Computed values

formula & symmetry & system & theory & remark & result \\
\hline
purple plague & Fm-3m & point defect $\mathrm{Cr_{Au}}$ & RPBE on r2SCAN geometries & not checked against measurements & solution energy (against bulk Cr and bulk Au) 2.71 eV \\
an extra Rh atom in amorphous Ga2O3 & - & charge +2, Fermi level at mid-gap, mean over cells' lowest sites & DD-PBE0 on r2SCAN geometries & not checked against measurements; a learned potential made the glass & solution energy (against a free Rh atom) -4.91 eV \\
Ti2N & P42/mnm & Cd on Ti's site, rich limits set by the pure elements or spontaneous vacancies, ignoring other compounds & optB86b-vdW on r2SCAN geometries & not checked against measurements & solution energy (Ti-rich, Cd from bulk Cd) 4.11 eV; solution energy (N-rich, Cd from bulk Cd) 1.93 eV \\
vanadium disilicide & P6$_{2}$22 & carbon trapped by the silicon vacancy, C coordinated by 5 Si and 5 V, vacancy formation energy included, C referenced to diamond and removed Si to elemental Si & r²SCAN & not checked against measurements & solution energy (without zero-point energy) 3.22 eV \\
RuTi & Pm-3m & point defect $\mathrm{Y_{Ru}}$, chemical potentials bounded by the elemental phases or spontaneous vacancy formation, competing compounds not considered & optB86b-vdW on r2SCAN geometries & not checked against measurements; may not be converged with the cell's size & solution energy (Ru-rich, Y from bulk Y) 4.13 eV; solution energy (Ti-rich, Y from bulk Y) 2.60 eV \\
OsAl & Pm-3m & point defect $\mathrm{Li_{Os}}$ & PBEsol on r2SCAN geometries & not checked against measurements & solution energy (against bulk Li and bulk Os) 0.34 eV \\
pentatitanium trisilicide & P6$_{3}$/mcm & point defect $\mathrm{N_{i}}$, energetically preferred site, N with 6 neighboring Ti, referenced to N$_{2}$ gas & RPBE on rescaled r2SCAN geometries & not checked against measurements & solution energy (without zero-point energy) -3.12 eV; solution energy (with zero-point energy from r2SCAN) -3.11 eV \\
rhodium aluminide & Pm-3m & point defect $\mathrm{Mo_{Rh}}$ & RPBE on r2SCAN geometries & not checked against measurements & solution energy (against bulk Mo and bulk Rh) 2.05 eV \\